DFT results

When tantala (Ta2O5) (space group Pmmn, no. 59) (+1.5% uniaxial strain along [010]) is calculated with GGA-PBE, the a-axis length is 3.843 Å, the cell length b is 13.32 Å, the density ρ is 7.368 g cm⁻³ and the largest Ta–ligand distance in the first coordination shell is 2.259 Å. Experimentally, unstrained Ta2O5 (phase not stated) has a density of 8.2 g/cm³ (printed as specific gravity).
We ran r2SCAN meta-GGA on ordered CsTa0.5Nb0.5O3 (space group Pmm2, no. 25) and found that its a-axis length is 3.832 Å, its cell length b is 7.667 Å, its lattice parameter c is 6.164 Å, its density ρ is 5.829 g cm⁻³, its mean nearest-neighbour distance is 2.114 Å and its d_min(Nb–first shell) is 1.778 Å.